Within optB88-vdW//rev-vdW-DF2, Al(CH3CH(CH2)CH3)2Cp adsorbed on Al/Cu-terminated θ-CuAl2(101) (remark: the same calculation in rev-vdW-DF2 missed its lab check on binding energies) is found to have a harmonic free energy of adsorption at 10 Pa (200 °C) of -0.10 eV, a harmonic free energy of adsorption at 10 Pa (300 °C) of 0.20 eV and a harmonic free energy of adsorption at 10 Pa (400 °C) of 0.50 eV.
Hhfac adsorbed on Al/Cu-terminated η2-CuAl(001) (axes b < c < a) (Hhfac: hexafluoroacetylacetone (enol)) was studied in r2SCAN+rVV10//rev-vdW-DF2 (remark: the same calculation in rev-vdW-DF2 missed its lab check on binding energies), where its harmonic free energy of adsorption at 10 Pa (200 °C) equals -1.74 eV, its harmonic free energy of adsorption at 10 Pa (300 °C) equals -1.43 eV and its harmonic free energy of adsorption at 10 Pa (400 °C) equals -1.13 eV.
Within optB88-vdW//rev-vdW-DF2, atomic Cl adsorbed on Al-terminated D023-ZrAl3(110) (remark: the same calculation in rev-vdW-DF2 missed its lab check on binding energies) is found to have a harmonic free energy of adsorption at 10 Pa (200 °C) of -3.10 eV, a harmonic free energy of adsorption at 10 Pa (300 °C) of -2.90 eV and a harmonic free energy of adsorption at 10 Pa (400 °C) of -2.69 eV.
Al(CH3)2Cl* on Al-terminated Ni2Al3(10-11) was studied in optB88-vdW//rev-vdW-DF2 (remark: the same calculation in rev-vdW-DF2 missed its lab check on binding energies), where its harmonic free energy of adsorption at 10 Pa (200 °C) equals -0.38 eV, its harmonic free energy of adsorption at 10 Pa (300 °C) equals -0.11 eV and its harmonic free energy of adsorption at 10 Pa (400 °C) equals 0.17 eV.